Relaxed structures from a DFT study of an O vacancy holding one H in amorphous In-Hf oxide (In:Hf = 5:1)

They can include metastable forms and reference structures, such as a clean host or a free molecule. Learned potentials proposed many of the starting structures, and made any amorphous part.

A periodic cell (HHf10In50O94, charge +1), relaxed in r2SCAN:
155
Lattice="12.5342 0 0 0 12.5342 0 0 0 12.5342" pbc="T T T"
In 2.177 11.315 0.083
O 11.724 4.994 0.208
In 8.14 7.729 0.225
O 12.295 11.309 0.234
O 9.114 0.217 0.311
O 3.362 9.334 0.304
In 11.4 9.342 0.262
O 10.386 7.376 0.368
Hf 5.206 10.008 0.381
In 1.626 5.085 0.536
In 8.229 10.947 0.545
O 0.681 8.424 0.731
In 5.405 0.693 0.823
O 1.281 0.615 1.083
O 8.234 5.787 1.052
O 4.047 11.664 1.16
O 4.156 2.333 1.332
O 5.765 8.184 1.357
O 10.297 3.114 1.482
O 8.483 9.233 1.732
In 8.802 1.598 1.881
In 4.119 6.999 1.907
O 7.024 0.355 2.017
O 0.986 3.387 2.007
O 3.298 5.026 2.025
In 11.156 5.949 1.973
In 5.235 3.94 2.137
O 0.799 6.208 2.246
Hf 12.418 11.866 2.244
O 10.873 0.551 2.353
O 11.475 9.993 2.374
O 1.627 10.551 2.402
In 2.397 1.741 2.501
O 7.398 3.414 2.649
In 11.834 2.364 2.66
Hf 0.837 8.576 2.652
O 5.643 10.461 2.815
O 5.808 5.859 2.905
Hf 8.044 5.351 2.972
O 2.731 8.061 3.183
In 3.569 11.016 3.197
O 11.501 7.607 3.28
In 6.689 8.684 3.301
In 9.862 9.089 3.449
In 1.801 4.855 3.547
O 10.015 5.035 3.519
O 0.759 0.6 3.652
O 3.585 0.504 3.792
O 8.294 7.361 3.811
In 6.902 11.987 3.918
O 8.475 1.07 3.956
O 8.263 10.262 4.21
O 2.461 3.023 4.316
O 5.132 3.483 4.372
H 0.42 9.423 4.538
O 11.569 2.313 4.78
In 7.187 2.774 4.812
O 5.355 7.882 4.867
O 5.965 1.038 5.001
O 7.362 5.063 4.998
In 5.218 5.575 5.051
O 3.045 5.89 5.11
O 11.242 11.817 5.1
Hf 3.999 1.921 5.246
O 0.246 5.086 5.187
O 3.437 10.215 5.164
In 11.861 7.138 5.285
In 2.943 8.083 5.314
In 9.821 0.941 5.456
In 10.764 4.147 5.499
O 10.4 8.842 5.519
Hf 0.164 0.644 5.59
O 9.033 2.949 5.873
O 6.47 11.006 5.919
In 8.28 6.655 5.968
O 2.021 1.124 6.189
O 10.324 6.146 6.253
O 0.974 7.887 6.302
In 8.555 10.219 6.322
In 11.857 10.105 6.359
In 1.955 4.564 6.474
In 5.615 9.219 6.544
In 2.924 11.611 6.579
O 8.503 12.474 6.826
O 3.607 3.273 6.88
O 7.572 8.347 6.938
O 0.811 11.488 6.856
O 4.292 0.624 6.963
In 6.37 0.323 7.095
O 6.673 2.542 7.141
O 11.311 1.019 7.184
O 5.349 5.516 7.162
O 3.794 8.405 7.257
O 10.62 3.906 7.713
O 10.079 10.439 7.735
In 8.48 3.344 7.975
O 1.022 3.406 8.026
O 8.205 5.726 7.995
In 2.463 1.84 8.135
O 2.129 5.839 8.147
In 5.305 3.665 8.303
In 10.275 5.806 8.434
In 4.07 6.568 8.399
In 0.935 7.69 8.407
O 12.299 9.407 8.424
O 5.794 10.139 8.474
In 9.809 12.453 8.502
In 11.735 2.417 8.736
O 2.981 11.397 8.679
In 7.558 7.502 9.143
O 6.28 0.138 9.246
O 12.176 6.194 9.181
In 0.841 11.302 9.234
O 9.541 1.901 9.257
In 3.922 9.553 9.296
O 0.897 0.994 9.413
O 8.284 9.468 9.449
O 4.021 2.227 9.452
O 5.406 7.656 9.622
O 2.621 7.961 9.649
O 7.123 3.481 9.709
O 9.84 7.472 9.651
Hf 10.391 9.483 9.68
In 1.262 4.745 9.794
O 11.311 11.55 9.809
O 4.383 4.92 9.901
In 4.362 0.179 10.096
Hf 6.887 10.736 10.151
O 8.527 12.068 10.224
O 12.207 3.519 10.473
In 7.642 1.478 10.57
O 9.903 5.002 10.815
O 11.831 8.492 10.861
O 1.672 10.263 10.875
O 4.779 10.62 10.869
O 7.302 6.572 11.117
Hf 11.353 6.513 11.191
In 5.154 6.349 11.316
In 4.31 3.221 11.404
O 0.953 6.236 11.376
O 2.861 0.486 11.466
O 5.675 1.616 11.512
In 1.139 1.674 11.541
O 2.209 3.593 11.568
In 7.74 4.582 11.582
In 1.99 8.21 11.642
O 9.83 10.155 11.692
In 10.719 12.258 11.69
O 11.614 1.576 11.915
O 7.009 9.333 11.864
O 8.645 2.764 12.013
Hf 10.663 3.376 11.978
O 6.459 11.655 12.239
O 3.431 6.664 12.43
O 5.674 4.523 12.467

A periodic cell (HHf10In50O94, charge +1), relaxed in HSE06:
155
Lattice="12.5342 0 0 0 12.5342 0 0 0 12.5342" pbc="T T T"
In 2.22 11.3 0.084
O 11.716 4.971 0.24
O 12.296 11.28 0.245
In 8.099 7.716 0.261
O 3.384 9.35 0.3
In 11.426 9.317 0.275
O 9.153 0.159 0.37
O 10.389 7.368 0.394
Hf 5.229 10.011 0.387
In 1.605 5.033 0.547
In 8.254 10.901 0.482
O 0.702 8.381 0.673
In 5.409 0.697 0.805
O 8.204 5.782 1.049
O 1.321 0.569 1.087
O 4.07 11.662 1.165
O 4.166 2.316 1.349
O 5.821 8.204 1.374
O 10.275 3.047 1.486
O 8.524 9.242 1.728
In 8.817 1.544 1.912
In 4.184 6.968 1.869
O 6.989 0.448 2.041
O 0.972 3.357 2.009
O 3.291 5.009 1.986
In 11.172 5.968 1.987
In 5.23 3.919 2.142
O 0.823 6.183 2.24
Hf 12.467 11.838 2.239
O 10.921 0.516 2.365
O 11.555 9.957 2.413
O 1.666 10.509 2.43
In 2.405 1.723 2.495
Hf 0.93 8.497 2.596
In 11.828 2.341 2.666
O 7.387 3.428 2.679
O 5.675 10.484 2.829
O 5.791 5.837 2.88
Hf 8.043 5.354 2.976
O 2.832 8.012 3.111
In 3.599 11.018 3.207
O 11.552 7.597 3.283
In 6.743 8.716 3.305
In 1.831 4.848 3.549
O 10.024 5.02 3.487
In 9.905 9.1 3.455
O 0.764 0.569 3.669
O 3.577 0.494 3.807
O 8.351 7.37 3.792
In 6.905 12.012 3.906
O 8.489 1.044 3.974
O 8.292 10.257 4.227
O 2.472 3.005 4.266
O 5.117 3.515 4.387
H 0.935 8.972 4.547
O 11.546 2.316 4.779
In 7.169 2.798 4.804
O 5.512 7.869 4.854
O 5.968 1.065 4.992
O 7.345 5.1 4.986
In 5.192 5.63 5.029
O 2.997 5.944 5.117
Hf 3.983 1.941 5.238
O 0.247 5.089 5.191
O 3.474 10.223 5.178
O 11.2 11.83 5.172
In 11.881 7.159 5.292
In 2.718 8.162 5.304
In 9.803 0.965 5.496
In 10.748 4.167 5.474
O 10.545 8.892 5.49
Hf 0.148 0.641 5.587
O 9.011 2.973 5.861
In 8.246 6.688 5.947
O 6.459 11.024 5.904
O 1.995 1.131 6.208
O 10.301 6.175 6.209
In 8.494 10.268 6.333
In 1.924 4.636 6.513
O 0.874 7.86 6.473
In 5.581 9.219 6.487
In 11.754 10.186 6.528
In 2.914 11.629 6.571
O 0.815 11.462 6.785
O 4.278 0.631 6.939
O 3.549 3.295 6.864
O 7.585 8.38 6.931
O 8.483 12.494 6.854
In 6.348 0.348 7.071
O 6.655 2.564 7.139
O 5.301 5.508 7.131
O 11.301 1.031 7.209
O 3.769 8.388 7.188
O 10.59 3.947 7.694
O 10.002 10.449 7.771
O 0.992 3.431 8.038
In 8.454 3.388 7.96
O 8.199 5.749 7.972
In 2.424 1.873 8.123
O 2.11 5.849 8.21
In 5.27 3.676 8.267
In 10.273 5.86 8.372
In 4.046 6.585 8.352
O 5.784 10.125 8.438
In 0.876 7.719 8.531
O 12.284 9.483 8.516
In 9.774 12.478 8.538
In 11.696 2.455 8.72
O 2.957 11.383 8.667
In 7.558 7.515 9.133
O 6.247 0.134 9.212
O 9.501 1.93 9.219
O 12.14 6.188 9.214
In 3.937 9.56 9.256
In 0.841 11.325 9.303
O 0.894 1 9.412
O 3.997 2.222 9.421
O 8.258 9.477 9.483
O 9.812 7.482 9.608
O 5.408 7.628 9.568
O 2.623 8.003 9.647
O 7.105 3.501 9.693
Hf 10.363 9.489 9.725
In 1.231 4.734 9.812
O 11.278 11.591 9.829
O 4.382 4.906 9.866
In 4.341 0.184 10.067
Hf 6.859 10.754 10.136
O 8.48 12.101 10.241
In 7.605 1.514 10.527
O 12.157 3.526 10.463
O 4.786 10.616 10.85
O 9.879 5.012 10.881
O 11.787 8.458 10.866
O 1.651 10.261 10.908
O 7.297 6.579 11.114
Hf 11.339 6.482 11.219
In 5.172 6.319 11.252
O 2.849 0.457 11.438
In 4.315 3.229 11.359
O 0.965 6.202 11.392
O 5.643 1.599 11.481
In 1.154 1.653 11.532
O 2.204 3.564 11.557
In 7.743 4.586 11.582
In 2.057 8.192 11.653
O 9.861 10.153 11.703
In 10.75 12.265 11.735
O 11.648 1.577 11.929
O 7.023 9.341 11.868
O 8.637 2.752 11.973
Hf 10.647 3.36 11.996
O 6.463 11.646 12.262
O 5.673 4.5 12.432
O 3.508 6.688 12.397

A periodic cell (HHf10In50O94, charge +1), relaxed in r2SCAN:
155
Lattice="12.5342 0 0 0 12.5342 0 0 0 12.5342" pbc="T T T"
In 2.229 11.333 0.018
O 11.747 4.971 0.236
In 8.066 7.704 0.261
O 3.401 9.338 0.281
In 11.42 9.29 0.328
O 12.364 11.241 0.252
O 9.126 0.197 0.353
O 10.392 7.344 0.421
Hf 5.242 10 0.392
In 1.645 5.053 0.527
In 8.255 10.913 0.499
O 0.731 8.369 0.708
In 5.393 0.689 0.798
O 8.218 5.746 1.035
O 1.341 0.538 1.102
O 4.034 11.661 1.15
O 4.148 2.324 1.298
O 5.894 8.152 1.308
O 10.299 3.087 1.51
O 8.535 9.223 1.712
In 4.253 6.91 1.794
In 8.79 1.597 1.891
O 0.991 3.352 2
O 3.326 4.975 1.98
In 11.193 5.955 1.997
O 6.969 0.464 2.051
In 5.264 3.887 2.122
O 0.849 6.185 2.244
O 10.924 0.492 2.345
Hf 12.486 11.829 2.263
O 11.55 9.963 2.422
In 2.409 1.733 2.498
Hf 0.984 8.488 2.617
O 1.628 10.478 2.623
In 11.843 2.319 2.676
O 7.422 3.4 2.657
O 5.676 10.453 2.729
O 5.835 5.814 2.88
O 2.957 8.058 2.935
Hf 8.069 5.339 2.966
In 3.615 11.029 3.181
O 11.561 7.615 3.287
In 6.725 8.701 3.294
In 9.888 9.099 3.436
In 1.843 4.838 3.531
O 10.04 5.032 3.518
O 0.775 0.592 3.671
O 3.61 0.515 3.779
O 8.302 7.344 3.795
In 6.921 11.995 3.897
O 8.509 1.04 3.961
O 8.245 10.252 4.168
O 2.464 3.016 4.321
O 5.136 3.468 4.355
H 1.226 8.411 4.627
O 11.567 2.28 4.794
In 7.201 2.764 4.811
O 5.373 7.883 4.836
O 5.983 1.035 4.999
O 7.361 5.048 4.985
In 5.215 5.558 5.019
O 3.037 5.916 5.081
In 3.045 8.121 5.117
Hf 4.008 1.912 5.244
O 0.25 5.09 5.187
O 3.58 10.254 5.15
O 11.25 11.747 5.159
In 11.829 7.106 5.278
In 9.839 0.917 5.477
In 10.768 4.126 5.5
O 10.371 8.901 5.492
Hf 0.166 0.576 5.606
O 9.04 2.932 5.881
O 6.501 11.005 5.902
In 8.244 6.651 5.962
O 2.021 1.097 6.199
O 10.278 6.125 6.229
In 8.576 10.208 6.294
In 1.943 4.571 6.466
In 5.592 9.241 6.53
O 0.454 8.143 6.571
In 11.807 10.038 6.574
In 2.943 11.595 6.578
O 0.838 11.414 6.799
O 8.523 12.457 6.841
O 3.596 3.285 6.863
O 7.556 8.354 6.925
O 4.306 0.624 6.952
In 6.386 0.321 7.077
O 6.671 2.556 7.13
O 5.332 5.532 7.124
O 11.328 0.995 7.208
O 3.731 8.415 7.162
O 10.621 3.92 7.72
O 10.044 10.412 7.8
O 1.026 3.414 8.033
In 8.474 3.359 7.974
O 8.194 5.725 7.994
In 2.464 1.843 8.121
O 2.054 5.902 8.096
In 5.298 3.686 8.275
In 4.015 6.604 8.314
In 10.27 5.837 8.409
In 0.834 7.747 8.545
O 5.747 10.158 8.454
In 9.793 12.449 8.545
In 11.726 2.422 8.733
O 12.293 9.555 8.673
O 2.974 11.438 8.682
In 7.558 7.518 9.124
O 6.295 0.15 9.217
O 12.143 6.168 9.233
O 9.52 1.91 9.253
In 3.892 9.582 9.302
In 0.838 11.351 9.292
O 0.898 1.009 9.409
O 4.028 2.234 9.425
O 5.397 7.649 9.544
O 8.26 9.479 9.464
O 9.832 7.49 9.639
O 2.625 7.963 9.634
O 7.114 3.497 9.708
In 1.263 4.75 9.775
O 4.328 4.92 9.831
Hf 10.379 9.5 9.768
O 11.286 11.638 9.877
In 4.374 0.196 10.057
Hf 6.87 10.749 10.137
O 8.5 12.06 10.26
O 12.213 3.49 10.488
In 7.644 1.489 10.559
O 9.9 4.992 10.858
O 11.808 8.45 10.92
O 1.731 10.247 10.855
O 4.785 10.651 10.866
O 7.3 6.576 11.096
In 5.165 6.319 11.207
Hf 11.35 6.48 11.23
O 2.869 0.517 11.431
In 4.318 3.217 11.376
O 0.971 6.214 11.376
O 5.674 1.603 11.483
In 1.151 1.703 11.521
O 2.224 3.592 11.545
In 7.756 4.582 11.582
In 2.047 8.184 11.647
O 9.874 10.158 11.74
O 7.022 9.351 11.841
In 10.779 12.263 11.793
O 11.664 1.583 12.008
O 8.653 2.75 12.019
Hf 10.67 3.363 12.013
O 6.463 11.653 12.276
O 5.677 4.515 12.427
O 3.483 6.642 12.362

A periodic cell (HHf10In50O94, charge +1), relaxed in HSE06:
155
Lattice="12.5342 0 0 0 12.5342 0 0 0 12.5342" pbc="T T T"
O 11.748 4.947 0.256
In 8.021 7.702 0.288
In 11.441 9.271 0.332
O 3.379 9.394 0.299
O 12.38 11.212 0.264
O 9.159 0.158 0.366
O 10.419 7.329 0.437
Hf 5.239 10.016 0.411
In 1.584 4.996 0.546
In 8.278 10.886 0.457
O 0.753 8.351 0.728
In 5.422 0.697 0.797
O 8.196 5.758 1.04
O 1.382 0.46 1.146
O 4.052 11.685 1.155
O 4.173 2.312 1.32
O 5.892 8.175 1.347
O 10.295 3.032 1.511
O 8.546 9.224 1.695
In 4.258 6.899 1.773
In 8.83 1.534 1.914
O 3.303 4.977 1.932
O 0.988 3.314 1.991
In 11.196 5.97 2.005
O 6.978 0.491 2.063
In 5.257 3.883 2.124
O 10.948 0.466 2.339
O 0.831 6.145 2.267
Hf 12.513 11.802 2.273
O 11.538 9.947 2.413
In 2.421 1.712 2.484
Hf 0.993 8.467 2.64
In 11.852 2.287 2.68
O 7.41 3.417 2.675
O 1.611 10.441 2.733
O 5.663 10.47 2.753
O 5.803 5.8 2.877
O 2.969 8.03 2.922
Hf 8.055 5.345 2.971
In 3.607 11.038 3.186
O 11.567 7.62 3.307
In 6.716 8.724 3.313
In 9.88 9.11 3.432
In 1.867 4.823 3.53
O 10.034 5.04 3.495
O 0.755 0.593 3.683
O 3.601 0.504 3.787
O 8.287 7.359 3.79
In 6.919 12.001 3.893
O 8.518 1.032 3.974
O 8.226 10.258 4.155
O 2.49 2.998 4.267
O 5.146 3.464 4.362
H 1.266 8.236 4.664
O 11.543 2.29 4.787
In 7.201 2.762 4.795
O 5.386 7.893 4.848
O 5.993 1.034 4.995
O 7.357 5.077 4.988
In 5.219 5.54 5.022
O 3.054 5.895 5.072
In 3.116 8.113 5.088
O 3.565 10.256 5.15
Hf 4.003 1.91 5.232
O 0.262 5.086 5.206
O 11.21 11.771 5.195
In 11.85 7.1 5.276
In 9.824 0.934 5.505
In 10.758 4.133 5.481
O 10.348 8.938 5.481
Hf 0.148 0.573 5.611
O 9.025 2.951 5.874
O 6.512 10.999 5.924
In 8.252 6.674 5.95
O 2.006 1.103 6.2
O 10.281 6.135 6.2
In 8.583 10.22 6.281
In 1.945 4.612 6.489
O 0.361 8.161 6.619
In 5.609 9.241 6.556
In 11.78 10.051 6.591
In 2.924 11.599 6.564
O 3.569 3.289 6.844
O 0.827 11.409 6.766
O 4.298 0.614 6.923
O 7.57 8.365 6.919
O 8.519 12.464 6.855
In 6.378 0.327 7.066
O 6.664 2.562 7.131
O 5.302 5.514 7.117
O 3.749 8.405 7.147
O 11.321 1.02 7.212
O 10.608 3.948 7.705
O 10.03 10.421 7.814
O 1.03 3.444 8.049
In 8.463 3.382 7.962
O 8.216 5.748 7.982
In 2.449 1.863 8.097
O 2.059 5.929 8.116
In 5.282 3.682 8.254
In 4.023 6.617 8.306
In 10.291 5.87 8.371
O 5.73 10.134 8.479
In 0.827 7.774 8.569
In 9.78 12.455 8.561
In 11.709 2.454 8.705
O 12.297 9.586 8.697
O 2.959 11.436 8.665
In 7.578 7.521 9.13
O 6.265 0.142 9.198
O 9.504 1.921 9.214
O 12.148 6.179 9.244
In 3.873 9.608 9.312
In 0.833 11.362 9.305
O 0.893 1.012 9.366
O 4.012 2.232 9.401
O 5.427 7.612 9.518
O 8.256 9.478 9.492
O 9.84 7.493 9.614
O 2.621 7.993 9.642
O 7.114 3.505 9.695
In 1.254 4.769 9.782
O 4.338 4.906 9.815
Hf 10.38 9.504 9.777
O 11.273 11.662 9.893
In 4.36 0.209 10.046
Hf 6.853 10.753 10.141
O 8.463 12.082 10.253
In 7.626 1.508 10.524
O 12.213 3.473 10.478
O 9.911 4.99 10.897
O 11.802 8.437 10.926
O 1.736 10.263 10.852
O 4.774 10.673 10.872
O 7.315 6.573 11.102
In 5.191 6.298 11.172
Hf 11.352 6.468 11.248
In 4.325 3.223 11.347
O 2.835 0.536 11.397
In 1.145 1.735 11.43
O 0.985 6.198 11.403
O 5.654 1.591 11.466
O 2.231 3.595 11.53
In 7.768 4.58 11.58
In 2.076 8.191 11.671
O 9.9 10.153 11.74
O 7.002 9.345 11.848
In 10.824 12.256 11.829
O 11.705 1.577 12.017
O 8.659 2.744 11.979
Hf 10.669 3.343 12.026
O 3.563 6.715 12.331
O 6.474 11.642 12.299
O 5.684 4.499 12.4
In 2.256 11.357 12.527

A periodic cell (HHf10In50O94, net moment 1 μB), relaxed in r2SCAN:
155
Lattice="12.5342 0 0 0 12.5342 0 0 0 12.5342" pbc="T T T"
In 8.289 7.8 0.062
In 11.444 9.361 0.079
In 2.238 11.321 0.131
O 11.759 4.934 0.251
O 3.361 9.176 0.332
Hf 5.256 9.825 0.288
O 12.254 11.306 0.258
O 8.944 0.317 0.374
O 10.48 7.399 0.377
In 1.627 5.028 0.522
O 0.677 8.414 0.696
O 5.709 7.785 0.819
In 5.425 0.6 0.855
In 8.142 11.051 0.969
O 1.328 0.562 1.081
O 8.35 5.849 1.065
O 4.054 11.589 1.167
O 4.234 2.269 1.419
O 10.344 3.077 1.502
In 3.842 7.13 1.682
O 8.213 9.083 1.805
In 8.783 1.674 1.919
O 1.018 3.388 2.01
O 3.324 5.02 2.025
In 11.167 5.923 1.975
O 6.99 0.117 2.131
In 5.253 3.995 2.112
Hf 12.415 11.835 2.232
O 10.87 0.485 2.327
O 0.867 6.279 2.266
In 2.444 1.728 2.504
O 11.554 9.912 2.46
O 5.488 9.952 2.498
O 7.404 3.391 2.603
Hf 0.655 8.548 2.582
O 1.623 10.436 2.586
In 11.866 2.314 2.668
Hf 8.106 5.309 2.945
O 5.955 5.906 2.911
In 6.446 8.147 3.024
In 3.657 10.941 3.193
O 11.461 7.557 3.325
In 9.743 9.029 3.377
O 0.751 0.713 3.548
O 10.053 4.953 3.476
In 1.809 4.858 3.56
H 2.295 8.166 3.646
O 8.272 7.321 3.847
O 3.583 0.439 3.853
O 8.503 1.2 3.981
In 7.053 12.064 4.091
O 8.531 10.571 4.152
O 2.455 3.011 4.346
O 5.124 3.492 4.352
O 11.569 2.329 4.762
In 7.209 2.824 4.892
O 5.323 7.784 4.886
O 7.358 5.001 4.995
In 5.189 5.553 5.04
O 5.994 1.093 5.053
O 3.026 5.897 5.102
O 11.234 11.898 5.089
O 0.251 5.127 5.25
O 3.744 10.165 5.177
Hf 4.007 1.919 5.271
In 11.719 7.191 5.425
In 2.954 8.089 5.363
O 10.494 9 5.355
Hf 0.24 0.638 5.508
In 9.865 0.961 5.502
In 10.778 4.137 5.488
O 6.569 11.035 5.918
O 1.056 11.308 5.923
O 9.075 2.939 5.963
In 8.137 6.632 5.991
O 10.153 6.06 6.069
O 0.901 8.168 6.117
In 8.673 10.246 6.237
O 2.03 1.142 6.287
In 11.94 10.163 6.366
In 1.96 4.545 6.49
In 5.655 9.248 6.472
In 2.998 11.579 6.545
O 3.639 3.276 6.896
O 7.62 8.423 6.866
O 8.542 12.527 6.888
O 4.34 0.602 6.97
In 6.423 0.359 7.164
O 11.455 0.989 7.213
O 6.722 2.585 7.191
O 5.343 5.546 7.164
O 3.857 8.408 7.258
O 10.215 10.551 7.607
O 10.661 4.021 7.756
O 11.155 7.955 7.768
In 8.557 3.4 8.049
O 8.221 5.818 8.038
O 1.09 3.415 8.101
O 2.074 5.925 8.081
In 2.502 1.823 8.194
In 5.343 3.706 8.319
In 10.33 6.035 8.293
In 0.8 7.754 8.322
In 4.045 6.573 8.446
O 0.193 9.808 8.352
O 5.883 10.12 8.475
In 9.896 12.44 8.558
In 11.75 2.47 8.728
O 2.951 11.394 8.656
In 7.566 7.562 9.219
In 3.975 9.549 9.246
O 6.339 0.129 9.296
O 9.625 1.912 9.27
O 12.185 6.086 9.277
Hf 10.599 9.24 9.272
O 8.47 9.523 9.341
O 0.883 0.974 9.422
O 4.092 2.207 9.463
In 0.893 11.37 9.531
O 2.552 8.023 9.562
O 5.388 7.659 9.656
O 7.168 3.466 9.752
In 1.275 4.769 9.816
O 4.433 4.935 9.913
O 11.241 11.352 9.925
O 9.753 7.388 9.97
In 4.409 0.156 10.13
Hf 7.013 10.698 10.167
O 8.597 12.11 10.289
In 7.663 1.479 10.624
O 12.294 3.417 10.556
O 11.905 8.483 10.724
O 9.925 4.892 10.909
O 4.771 10.633 10.851
O 1.679 10.226 11.04
O 7.343 6.524 11.104
Hf 11.307 6.428 11.191
O 2.803 0.439 11.395
In 4.359 3.241 11.387
O 0.91 6.208 11.414
In 5.237 6.429 11.445
In 1.089 1.669 11.537
O 5.677 1.56 11.565
O 2.257 3.545 11.577
In 7.796 4.581 11.612
In 1.965 8.14 11.565
O 6.951 9.198 11.619
In 10.5 12.161 11.739
O 11.545 1.443 11.893
Hf 10.688 3.295 12.013
O 8.643 2.754 12.072
O 9.621 10.184 12.195
O 3.311 6.502 12.268
O 6.492 11.512 12.315
O 5.709 4.497 12.49

A periodic cell (HHf10In50O94, net moment 1 μB), relaxed in HSE06:
155
Lattice="12.5342 0 0 0 12.5342 0 0 0 12.5342" pbc="T T T"
In 8.261 7.78 0.101
In 11.442 9.36 0.083
In 2.276 11.333 0.103
O 11.751 4.933 0.263
O 3.364 9.183 0.305
Hf 5.254 9.82 0.296
O 12.25 11.299 0.256
O 8.97 0.31 0.384
O 10.467 7.401 0.388
In 1.622 5.019 0.524
O 0.672 8.4 0.686
O 5.705 7.778 0.833
In 5.442 0.593 0.858
In 8.154 11.044 0.924
O 1.364 0.523 1.087
O 8.332 5.843 1.072
O 4.069 11.584 1.167
O 4.269 2.241 1.466
O 10.344 3.048 1.507
In 3.836 7.117 1.67
O 8.229 9.107 1.804
In 8.811 1.643 1.937
O 1.019 3.367 2.003
O 3.324 5.012 2.01
In 11.183 5.934 1.981
O 7.005 0.092 2.129
In 5.252 3.989 2.118
Hf 12.442 11.824 2.215
O 10.9 0.476 2.327
O 0.869 6.252 2.266
In 2.456 1.703 2.501
O 5.457 9.918 2.5
O 11.561 9.905 2.454
O 7.41 3.391 2.622
Hf 0.659 8.544 2.571
O 1.628 10.413 2.602
In 11.877 2.301 2.667
O 5.954 5.896 2.917
Hf 8.101 5.311 2.95
In 6.434 8.139 3.031
In 3.655 10.926 3.199
O 11.48 7.558 3.332
In 9.75 9.048 3.387
O 10.059 4.969 3.462
O 0.749 0.704 3.552
In 1.826 4.837 3.557
H 2.262 8.145 3.685
O 8.271 7.338 3.828
O 3.583 0.411 3.861
O 8.517 1.203 3.986
In 7.08 12.083 4.094
O 8.539 10.575 4.173
O 2.487 2.985 4.292
O 5.137 3.506 4.367
O 11.56 2.342 4.755
In 7.209 2.841 4.884
O 5.313 7.782 4.881
O 6.01 1.109 5.041
O 7.366 5.03 5.006
In 5.195 5.559 5.048
O 3.028 5.884 5.102
O 11.207 11.924 5.134
O 3.718 10.159 5.189
Hf 4.008 1.917 5.257
O 0.269 5.111 5.256
O 10.54 9.011 5.346
In 11.745 7.207 5.425
In 2.956 8.078 5.383
Hf 0.228 0.645 5.507
In 9.858 0.986 5.524
In 10.779 4.151 5.476
O 6.557 11.053 5.908
O 1.032 11.316 5.945
O 9.071 2.961 5.952
In 8.169 6.661 5.976
O 10.179 6.075 6.058
O 0.925 8.117 6.17
In 8.658 10.268 6.238
O 2.019 1.144 6.287
In 11.911 10.193 6.393
In 1.962 4.586 6.518
In 5.658 9.255 6.459
In 2.981 11.588 6.534
O 7.623 8.457 6.79
O 8.532 0.011 6.893
O 4.336 0.594 6.939
O 3.612 3.274 6.881
In 6.411 0.366 7.149
O 11.448 1.02 7.216
O 6.72 2.59 7.19
O 5.309 5.526 7.164
O 3.885 8.388 7.259
O 10.179 10.554 7.621
O 10.629 4.041 7.758
O 11.142 7.967 7.787
In 8.555 3.386 8.041
O 8.224 5.881 8.025
O 1.077 3.432 8.105
O 2.088 5.922 8.129
In 2.482 1.844 8.177
In 5.331 3.699 8.299
In 10.328 6.054 8.287
In 0.788 7.766 8.342
O 0.169 9.818 8.361
In 4.056 6.572 8.458
O 5.881 10.101 8.47
O 2.948 11.379 8.64
In 9.88 12.445 8.565
In 11.734 2.491 8.715
O 9.624 1.91 9.248
In 3.981 9.551 9.231
O 6.316 0.123 9.275
O 12.175 6.098 9.281
In 7.569 7.544 9.259
Hf 10.58 9.242 9.286
O 8.446 9.495 9.35
O 0.896 0.97 9.411
O 4.081 2.201 9.438
In 0.89 11.37 9.525
O 2.544 8.054 9.561
O 7.182 3.461 9.737
O 5.395 7.637 9.67
In 1.243 4.775 9.822
O 4.466 4.919 9.909
O 11.23 11.382 9.918
O 9.753 7.378 9.978
In 4.401 0.156 10.113
Hf 6.996 10.693 10.166
O 8.566 12.119 10.279
O 12.281 3.412 10.543
In 7.647 1.482 10.609
O 11.889 8.488 10.73
O 4.777 10.634 10.836
O 9.922 4.895 10.938
O 1.661 10.244 11.045
O 7.337 6.51 11.128
Hf 11.296 6.436 11.202
O 2.808 0.452 11.379
In 4.362 3.239 11.356
O 0.91 6.201 11.42
In 5.236 6.405 11.448
In 1.097 1.672 11.506
O 5.666 1.554 11.56
O 2.26 3.541 11.572
In 7.797 4.568 11.609
In 1.968 8.147 11.564
O 6.962 9.199 11.642
In 10.526 12.172 11.748
O 11.578 1.45 11.906
O 8.646 2.746 12.044
Hf 10.687 3.292 12.024
O 9.646 10.207 12.173
O 3.317 6.508 12.256
O 6.489 11.508 12.313
O 5.703 4.475 12.483
